Calculated properties

Formula & Space group & Method & Result \\
\hline
orthorhombic CaMg$_4$Cu & Pmma, No. 51 & r²SCAN & quadrupole coupling size (Cu) 5.23 MHz; highest NQR line (Cu) 2.83 MHz \\
ZrMnCoSi2 & I-4m2 & r²SCAN & quadrupole coupling size (Mn) 18.0 MHz; highest NQR line (Mn) 5.41 MHz; field gradient Vzz (Co) 6.29 ×10²¹ V/m²; field gradient's asymmetry (Co) 0.00; quadrupole coupling size (Co) 63.9 MHz; highest NQR line (Co) 13.7 MHz \\
tetragonal Li$_2$EuSiO$_4$ & I$\bar{4}$2m, No. 121 & r²SCAN & quadrupole coupling size (Eu) 9.37 MHz; highest NQR line (Eu) 2.81 MHz; field gradient Vzz (Si) -0.22 ×10²¹ V/m²; field gradient's asymmetry (Si) 0.00; field gradient Vzz (O) 3.56 ×10²¹ V/m²; field gradient's asymmetry (O) 0.04 \\
tetragonal Ca$_2$Ni$_3$CuSb$_4$ & P$\bar{4}$m2, No. 115 & r²SCAN & quadrupole coupling size (Cu) 1.78 MHz; highest NQR line (Cu) 0.891 MHz \\
monoclinic Sr$_2$Mg(BO$_3$)$_2$ & C2/m, No. 12 & r²SCAN & quadrupole coupling size (Mg) 4.63 MHz; highest NQR line (Mg) 1.29 MHz; field gradient Vzz (B) 2.70 ×10²¹ V/m²; field gradient's asymmetry (B) 0.04; quadrupole coupling size (B) 2.65 MHz; highest NQR line (B) 1.33 MHz \\
tetragonal CuI & P4/nmm, No. 129 & r2SCAN+rVV10 & quadrupole coupling size (I) 230 MHz; highest NQR line (I) 69.1 MHz \\
monoclinic Sr$_3$Zn$_2$In$_2$ & C2/m, No. 12 & r²SCAN & quadrupole coupling size (In) 229 MHz; highest NQR line (In) 35.8 MHz \\
Ba2Pd4ZnAs3 & P-4m2 & r²SCAN & quadrupole coupling size (Zn) 11.4 MHz; highest NQR line (Zn) 3.43 MHz \\
monoclinic Ca$_2$MgTeO$_6$ & C2/m, No. 12 & r²SCAN & quadrupole coupling size (Mg) 1.67 MHz; highest NQR line (Mg) 0.443 MHz; field gradient Vzz (Te) -0.97 ×10²¹ V/m²; field gradient's asymmetry (Te) 0.94 \\
tetragonal Y$_3$Cu$_4$As$_4$O$_2$ & I4/mmm, No. 139 & r²SCAN & quadrupole coupling size (O) 0.532 MHz; highest NQR line (O) 0.160 MHz \\
C20H18Br4Cl2I2N2O2 & P-1 & r2SCAN+rVV10 & quadrupole coupling size (N) 0.722 MHz; highest NQR line (N) 0.651 MHz; field gradient Vzz (I) -7.77 ×10²¹ V/m²; field gradient's asymmetry (I) 0.98; quadrupole coupling size (I) 129 MHz; highest NQR line (I) 34.3 MHz \\
tetragonal NiPdZnGa & P4mm, No. 99 & r²SCAN & quadrupole coupling size (Pd) 14.9 MHz; highest NQR line (Pd) 4.47 MHz; field gradient Vzz (Zn) 0.11 ×10²¹ V/m²; field gradient's asymmetry (Zn) 0.00; quadrupole coupling size (Zn) 0.322 MHz; highest NQR line (Zn) 0.097 MHz \\
rhombohedral MgCr$_2$HfS$_6$ & R3, No. 146 & r²SCAN & quadrupole coupling size (Hf) 229 MHz; highest NQR line (Hf) 49.0 MHz \\
rhombohedral NaAg$_2$ScBr$_6$ & R3, No. 146 & r2SCAN+rVV10 & quadrupole coupling size (Sc) 0.227 MHz; highest NQR line (Sc) 0.049 MHz \\
orthorhombic CaIrGa & Imma, No. 74 & r²SCAN & quadrupole coupling size (Ga) 41.0 MHz; highest NQR line (Ga) 21.1 MHz \\
orthorhombic VCrP$_2$ & Pmc2$_1$, No. 26 & r²SCAN & quadrupole coupling size (Cr) 3.14 MHz; highest NQR line (Cr) 1.64 MHz \\